intermetallic TiCu₂Zn₃ (space group P6₃/mmc, No. 194) was studied in DFT (r2SCAN), where its volume equals 13.6 Å³ per atom.